Computed values

DD-PBE0 on HSE06 geometries gives interstitial O next to interstitial O in 4H-SiC in P63mc (4H polytype, charge -1, spin 1/2, about C1 symmetry, nucleus: Si with 2 O at 1.63 to 1.75 Å and 3 C at 1.87 to 1.95 Å, 1.95 Å from the atom with the most spin) (remark: this charge is never the stable one; the isotropic part lacks core polarization) a Si-29 contact hyperfine constant of 13.9 MHz and an anisotropic ²⁹Si hyperfine constant b (A∥ = a + 2b) of -4.25 MHz.
DFT-r2SCAN predicts that an O atom (neighbours Ga at 1.82 Å (which has 4 O), Zn at 1.90 Å (4 O), In at 2.16 Å (5 O); 2.71 Å from the defect) at interstitial H (charge -1; as H on metal; nearest metals Zn at 1.7 Å, Zn at 1.7 Å, Ga at 2.8 Å, Zn at 3.0 Å and In at 3.1 Å) in amorphous In-Ga-Zn-O (In:Ga:Zn = 5:1:6) (remark: not checked against measurements; a learned potential made the glass; usually not the lowest form at this charge; without the cell's charged background, about 0.2 eV higher per unit of positive charge; with the core hole its sign may differ) has an initial-state O 1s core-level binding energy shift relative to the O average in the defect-free film of -0.39 eV and an initial-state ΔBE(O 1s) vs. the same atom without the defect of -0.37 eV.
TASK predicts that an O vacancy with 2 N in place of 2 O beside it near the interface of amorphous Al2O3 on bixbyite In2O3(001) (at a depth of 0.0 Å from interface 1 in bixbyite In2O3) (remark: one site in one model; shallow levels aren't counted; the defect moves or rebonds away from this site; includes a wider rearrangement of the stack) has a stable charge state with the Fermi level at the valence band maximum of bixbyite In2O3 of 4 e and a thermodynamically stable charge state q at EF = Ec of bixbyite In2O3 of 0.00 e.
RPBE on r2SCAN+rVV10 geometries gives one Ga atom on a free-standing graphene membrane with a N-substituted one-ring nanopore (6 C atoms missing, 6 rim atoms replaced by N) (remark: the same calculation in r2SCAN+rVV10 missed its lab check) an Eb at the lowest-energy site, relative to the free atom (positive = bound) of 3.13 eV, an energy at the penetration transition state, referenced to the free atom of -3.04 eV, an energy at the global minimum site vs. adatom on the pristine sheet of -2.65 eV and an energy relative to an adatom on the pristine sheet at the transition state for passing through of -2.56 eV.